Computed values

[HSE06] Lu2CrO6 (P212121): calculated band gap = 2.1 eV
[HSE06] AgLa4NaO8 (Pmna, #53): calculated band gap = 2.7 eV